Q: What does DFT-r2SCAN give for a (100)-oriented surface of CoMn (Pmma, no. 51) (film thickness 5.8 Å)?
A: The mean density of states in a window of roughly ±0.2 eV centred on EF is 0.626 states/eV per atom, the near-EF spin polarization is -48.52 % and the largest single-site spin moment (m_max) is 3.843 μ_B.